Calculated properties

| Formula | System | Theory | Remark | Relative energy ΔE with respect to the lowest-energy configuration of site symmetry -42m [eV] | Interatomic distance from B averaged over its first nearest neighbors (1NN) [angstrom] | d_min(B–NN) [angstrom] | Longest bond distance from B to its first coordination shell [angstrom] | off-centre displacement of boron [angstrom] |
|---|---|---|---|---|---|---|---|---|
| Si3Ge (P-4m2) with B on 4.17% of the Si sites (1.5×10²¹ cm⁻³) | ordered alloy, periodic array of neutral dopants, site beside 4 Si, at the undoped r2SCAN lattice, a competing form, moved to the site beside 2 Si and 2 Ge, site symmetry mm2 | DFT-r2SCAN | not checked against measurements | 0.120 | 2.125 | 2.094 | 2.156 | 0.02 |